Simulation summary

Calculations on HfSnPt₂S₈ [C2/m, monoclinic] with LDA yield an electronic density of states near the Fermi level (within about 0.4 eV) of 0.209 states/eV per atom.